Formula, Symmetry, System, Functional, Remark, Result
N_O-F complex near the a-SiO2/a-InGaZnO4 interface, -, 6.5 Å into the amorphous InGaZnO4 from interface 1, DFT-HSE06, one site in one model, net spin magnetic moment in charge state +2 0.00 Bohr magnetons
amorphous Ga-Zn oxide (Ga:Zn = 5:1), -, "O atom (bonded to 2 Ga and 1 Zn; 3.43 Å from the defect) at an O vacancy holding one H (charge +1; as H on metal; the missing O was bonded to 3 Ga; nearest metals Ga at 1.8 Å, Ga at 1.8 Å, Ga at 2.0 Å, Zn at 2.9 Å and Ga at 3.0 Å)", DFT-r2SCAN, such values missed their lab check; a learned potential made the glass, C_Q(¹⁷O) 4.92 MHz; EFG tensor asymmetry 0.82
an extra Na atom in amorphous W50Si20N30, -, "relaxed from the largest voids, mean over sites", DFT-r2SCAN, a learned potential made the glass, Bader charge of Na at the transition state of the easiest hop 0.78 e; Bader volume of Na at the transition state of the easiest hop 6.9 Å³; Na magnetic moment at the saddle point of the easiest hop 0 Bohr magnetons; minimum Na–neighbour separation at the saddle point of the most facile hop 2.21 Å
zinc-blende InP, F-43m, "In on P's site, charge +2, spin 1, about C3v symmetry, nucleus: In with 4 In at 2.85 to 3.34 Å, part of the defect and with the most spin", PBEsol on HSE06 geometries, the ground state is unsure, atomic spin population (Voronoi partitioning) 0.557 electrons
interface-adjacent O vacancy for o-HfO2(100) on a-SiO2, -, "0.6 Å into the amorphous SiO2 from interface 1, at a site bonded to 1 Hf + 1 Si", HISS, one site in one model; a metastable level in HSE06; the carrier is trapped on other atoms nearby; not converged with the cell's size; the same calculation in HSE06 missed its lab check, CTL (-1/-2) relative to the o-HfO2 VBM 5.98 eV
zincblende gallium arsenide, -, "Rh in an interstitial position (Rh_i), net spin 1 μB at charge 0 and 0 μB at charge -1", HSE06 + one-dimensional multiphonon theory, "one vibration describes it poorly; other routes probably dominate; such values missed their lab check badly, and real capture can be far faster", "σ_n(T = 300 K) for direct multiphonon capture of an electron at a defect of charge 0 7.1e-23 cm²; σ_n(T = 150 K) for direct multiphonon capture of an electron at a defect of charge 0 4.8e-23 cm²; σ_n(T = 450 K) for direct multiphonon capture of an electron at a defect of charge 0 6.9e-23 cm²; direct multiphonon rate coefficient for electron capture at T = 300 K into the defect with initial charge q = 0 3.4e-15 cm³/s; activation energy of the electron capture cross-section near 300 K, charge state 0 0.00 eV"
4H-silicon carbide, -, "S at the C position neighboring vanadium at the Si position, 4H polytype, charge 0, spin 3/2, on the quasi-cubic site of C and the quasi-cubic site of Si, about Cs symmetry, nucleus: Si with 4 C at 1.82 to 1.91 Å, 3.14 Å from the atom with the most spin, mean of 2 alike", r²SCAN on HSE06 geometries, the isotropic part lacks core polarization, A_iso(²⁹Si) -28.2 MHz; silicon-29 dipolar hyperfine coupling constant (A∥ − A_iso)/2 -0.70 MHz
HZO (HfZrO4), Pc, "La at the Zr position neighboring Si at the Hf position (LaZr–SiHf), polar orthorhombic phase, Hf and Zr in alternate (001) planes, charge 0, spin 1/2, about C1 symmetry, nucleus: Zr with 7 O at 2.03 to 2.41 Å, 2.05 Å from the atom with the most spin", DFT-HSE06, "a lower, rearranged state exists; the isotropic part lacks core polarization", ⁹¹Zr dipolar hyperfine term T (A∥ = a_iso + 2T) -0.61 MHz
a-In–Ga–Zn–O with cation ratio In:Ga:Zn = 3:1:1, -, "O atom (bonded to 3 In and 1 Ga at 2.05 to 2.32 Å), defect-free, quenched sample 5", r²SCAN with semicore states, "such values missed their lab check; a learned potential made the glass; the sign means little, as η is near 1", C_Q(¹⁷O) 2.73 MHz
decomposition of surface-bound WO(C6H6) to surface-bound W(C6H6) and oxygen adatom on W(110), -, -, harmonic transition-state theory on r²SCAN+rVV10//rev-vdW-DF2, "the same calculation in rev-vdW-DF2 missed its lab check on barriers; an adsorbate's ring lies on the surface, and has nearly left its metal; the barrier may be far too high, as the path may not begin at the reactant's lowest pose", "decadic logarithm of the forward rate coefficient in s⁻¹ at 200 °C 1.7; decadic logarithm of the forward rate coefficient in s⁻¹ at 300 °C 3.7; decadic logarithm of the forward rate coefficient in s⁻¹ at 400 °C 5.1; log₁₀(k_−1/s⁻¹), reverse step, per site with θ = 1 for each reacting adsorbate, T = 300 °C 3.3"
polar orthorhombic (Pca21) Hf0.5Zr0.5O2 with Tm on 12.5% of the cation sites and compensating vacancies on 3.12% of the O sites, -, "stress-free, one quasi-random Hf14Zr14Tm4O62 cell", DFT-r2SCAN, not checked against measurements, mean optical dielectric constant 4.71
(101) face of alpha-cristobalite SiO2 carrying 4.9 hydroxyls per square nanometre as single silanols, -, "C atom (bonded to 3 H and C; one of 4 alike) of intact adsorbed Hf(OEt)4, coverage 0.61 per nm²", PBEsol ΔSCF on r²SCAN+rVV10 geometries, "not checked against measurements; at best metastable, as a reacted form is lower", core-level C 1s binding-energy shift (relative to C bonded to 3 H and C in gaseous Hf(OEt)4) -0.28 eV
cubic yttrium oxide, -, "Ge at the Y position neighboring an Y vacancy (GeY–VY), charge -1, spin 1/2, on the Y site with 6 O at a mean 2.28 Å and the Y site with 6 O at a mean 2.28 Å, about C1 symmetry, nucleus: O with 2 Y at 2.21 to 2.22 Å, with the most spin", PBEsol on HSE06 geometries, this charge is never the stable one, "¹⁷O hyperfine coupling (A_xx + A_yy + A_zz)/3 -22.0 MHz; axial component of the ¹⁷O hyperfine tensor, (A∥ − A_iso)/2 -105 MHz; ¹⁷O quadrupole coupling constant -12.9 MHz; atomic spin population (Voronoi partitioning) 0.736 electrons"
Pt(100) without adsorbates, -, "recoil ejection of Pt from the surface, kick along the outward normal to the Pt atom, which has 8 Pt-Pt bonds to the surface and is outermost, 1.23 nm² cell at 0 K, one trajectory after a recoil of 7.418 eV", r²SCAN molecular dynamics, -, instantaneous restoring force experienced by Pt at time 214.26 fs 0.68 eV/Å; instantaneous restoring force experienced by Pt at time 286.26 fs 0.24 eV/Å
diamond cubic silicon, -, "Al at a substitutional site neighboring C in an interstitial position (Al_Si–C_i), net spin 0 μB at charge +1 and 1 μB at charge 0, in a metastable form at charge 0", DFT-HSE06, it has rearranged away from the named sites; the same atoms are lower as another defect, configuration-coordinate difference ΔQ between the q = +1 and q = 0 equilibrium geometries 0.78 amu^½ Å; peak atomic displacement for the +1/0 charge-state pair 0.07 Å
aqueous-phase Si–O bond scission via O-attack of NH2OH on the SiO2 model cluster SiF3-OSiH3, -, "3 further explicit waters, etchant at 1 mol/L, associative path", PBE0-D3(BJ)/SMD//B3LYP-D4, this method missed its lab check; the change with temperature is unreliable, "log10 k (Eyring, per bond, k in s⁻¹, 80 °C, 1 M etchant) 6.8"